When AgCaGe₂O₆ (space group C2/c) is calculated with r2SCAN, the average partial charge on silver by Bader partitioning is 1.02 e, the average partial charge on calcium by Bader partitioning is 1.62 e, the average partial charge on germanium by Bader partitioning is 2.48 e and the average partial charge on oxygen by Bader partitioning is -1.27 e. When BaCuCl3 (space group P21/c) is calculated with r²SCAN+rVV10, the average partial charge on barium by Bader partitioning is 1.61 e, the average partial charge on copper by Bader partitioning is 0.55 e and the average partial charge on chlorine by Bader partitioning is -0.72 e. We ran r2SCAN on Yb4As2O (space group I4/mmm) and found that its average partial charge on ytterbium by Bader partitioning is 1.37 e, its average partial charge on arsenic by Bader partitioning is -2.00 e and its average partial charge on oxygen by Bader partitioning is -1.48 e. We ran r2SCAN on Sc₈CP₃Se₄ (space group R-3m) and found that its average partial charge on scandium by Bader partitioning is 1.69 e, its average partial charge on carbon by Bader partitioning is -2.27 e, its average partial charge on phosphorus by Bader partitioning is -1.88 e and its average partial charge on selenium by Bader partitioning is -1.39 e. We ran r2SCAN on Ca2Sc4P3O2 (space group I4/mmm) and found that its average partial charge on calcium by Bader partitioning is 1.43 e, its average partial charge on scandium by Bader partitioning is 1.59 e, its average partial charge on phosphorus by Bader partitioning is -2.08 e and its average partial charge on oxygen by Bader partitioning is -1.49 e. We ran r2SCAN on Ba2Al7Si (space group P-4m2) and found that its average partial charge on barium by Bader partitioning is 1.17 e, its average partial charge on aluminum by Bader partitioning is -0.12 e and its average partial charge on silicon by Bader partitioning is -1.53 e. When YPt2Al5 (space group Immm) is calculated with r2SCAN, the average partial charge on yttrium by Bader partitioning is 1.79 e, the average partial charge on platinum by Bader partitioning is -4.37 e and the average partial charge on aluminum by Bader partitioning is 1.39 e. When Mg2InWO6 (space group P1) is calculated with r²SCAN+U, the average partial charge on magnesium by Bader partitioning is 1.76 e, the average partial charge on indium by Bader partitioning is 1.97 e, the average partial charge on tungsten by Bader partitioning is 2.87 e and the average partial charge on oxygen by Bader partitioning is -1.39 e. We ran r2SCAN on Sc2AuAlC (space group P4/mmm) and found that its average partial charge on scandium by Bader partitioning is 1.65 e, its average partial charge on gold by Bader partitioning is -2.16 e, its average partial charge on aluminum by Bader partitioning is 1.69 e and its average partial charge on carbon by Bader partitioning is -2.84 e. When Ga₂RuSr (space group R-3m) is calculated with r2SCAN, the average partial charge on strontium by Bader partitioning is 1.39 e, the average partial charge on ruthenium by Bader partitioning is -1.12 e and the average partial charge on gallium by Bader partitioning is -0.13 e. When Au₆AgSr₂Si (space group C2/m) is calculated with r2SCAN, the average partial charge on strontium by Bader partitioning is 1.50 e, the average partial charge on silver by Bader partitioning is -0.06 e, the average partial charge on gold by Bader partitioning is -0.65 e and the average partial charge on silicon by Bader partitioning is 0.98 e. We ran r²SCAN+rVV10 on CdTlAsTe₃ (space group P2₁/m) and found that its average partial charge on thallium by Bader partitioning is 0.47 e, its average partial charge on cadmium by Bader partitioning is 0.53 e, its average partial charge on arsenic by Bader partitioning is 0.22 e and its average partial charge on tellurium by Bader partitioning is -0.41 e. We ran r²SCAN+rVV10 on Hf2SbSe6 (space group C2/m) and found that its average partial charge on hafnium by Bader partitioning is 2.08 e, its average partial charge on antimony by Bader partitioning is 1.15 e and its average partial charge on selenium by Bader partitioning is -0.88 e. We ran r²SCAN+rVV10 on Pt(NH3)2(OH)2Cl2 (space group P21/m) and found that its average partial charge on nitrogen by Bader partitioning is -1.11 e, its average partial charge on hydrogen by Bader partitioning is 0.50 e, its average partial charge on platinum by Bader partitioning is 1.41 e, its average partial charge on oxygen by Bader partitioning is -1.08 e and its average partial charge on chlorine by Bader partitioning is -0.52 e. When Pd₂MnZn₂O₈ (space group C2/m) is calculated with r2SCAN, the average partial charge on zinc by Bader partitioning is 1.40 e, the average partial charge on manganese by Bader partitioning is 1.97 e, the average partial charge on palladium by Bader partitioning is 1.52 e and the average partial charge on oxygen by Bader partitioning is -0.97 e. When ZrPbRb₂Se₄ (space group P2/m) is calculated with r²SCAN+rVV10, the average partial charge on rubidium by Bader partitioning is 0.79 e, the average partial charge on lead by Bader partitioning is 0.96 e, the average partial charge on zirconium by Bader partitioning is 2.06 e and the average partial charge on selenium by Bader partitioning is -1.15 e. When Al₂Sr₂O₅ (space group Ima2) is calculated with r2SCAN, the average partial charge on strontium by Bader partitioning is 1.59 e, the average partial charge on aluminum by Bader partitioning is 2.56 e and the average partial charge on oxygen by Bader partitioning is -1.66 e. When InFeCu₂S₄ (space group I-42m) is calculated with r2SCAN, the average partial charge on copper by Bader partitioning is 0.57 e, the average partial charge on iron by Bader partitioning is 1.19 e, the average partial charge on indium by Bader partitioning is 1.33 e and the average partial charge on sulfur by Bader partitioning is -0.91 e. When SnCuYSe₂S (space group Cmcm) is calculated with r2SCAN, the average partial charge on yttrium by Bader partitioning is 1.94 e, the average partial charge on copper by Bader partitioning is 0.34 e, the average partial charge on tin by Bader partitioning is 1.09 e, the average partial charge on selenium by Bader partitioning is -1.08 e and the average partial charge on sulfur by Bader partitioning is -1.19 e. When PuPaO₆ (space group I4/m) is calculated with r2SCAN, the average partial charge on protactinium by Bader partitioning is 3.04 e, the average partial charge on plutonium by Bader partitioning is 2.85 e and the average partial charge on oxygen by Bader partitioning is -0.98 e. We ran r2SCAN on Zn₃Cu₇Ca₂ (space group P2/m) and found that its average partial charge on calcium by Bader partitioning is 1.38 e, its average partial charge on copper by Bader partitioning is -0.35 e and its average partial charge on zinc by Bader partitioning is -0.11 e. We ran r2SCAN on Y4ScIn3 (space group R-3m) and found that its average partial charge on yttrium by Bader partitioning is 1.33 e, its average partial charge on scandium by Bader partitioning is 0.66 e and its average partial charge on indium by Bader partitioning is -1.99 e. We ran r2SCAN on Hf₃ScGe₄ (space group Pm) and found that its average partial charge on scandium by Bader partitioning is 1.47 e, its average partial charge on hafnium by Bader partitioning is 1.39 e and its average partial charge on germanium by Bader partitioning is -1.41 e. When NbBaCsSe₄ (space group P2₁/m) is calculated with r²SCAN+rVV10, the average partial charge on cesium by Bader partitioning is 0.82 e, the average partial charge on barium by Bader partitioning is 1.47 e, the average partial charge on niobium by Bader partitioning is 1.67 e and the average partial charge on selenium by Bader partitioning is -0.99 e.